DFT results

* ZrTe2S (space group P21/m), (10-1) surface: r2SCAN+D4 surface energy 0.2 J/m²
* Co3Ni12Ga (space group Im-3m), (100) surface: r2SCAN surface energy 2.4 J/m²
* GaBiSe₂(11-23) surface (space group No. 166): r2SCAN+rVV10 (remark: perhaps lowered by a distortion) surface energy 0.3 J/m²
* MoLu₂O₆(221) surface (space group No. 15): r2SCAN+U surface energy 0.9 J/m²
* Zr₆SiB₁₁(10-12) surface (space group No. 189): r2SCAN surface energy 2.8 J/m²
* RhNi₃NaCs₂Te₆(0001) surface (space group No. 166), spin polarization neglected: r2SCAN (remark: may be polar) surface energy 0.3 J/m²
* Ga2AlAs3 (space group P3m1), (01-13) surface: r2SCAN surface energy 0.9 J/m²
* Tl₂Sc₅O₂(101) surface (space group No. 123): r2SCAN surface energy 1.2 J/m²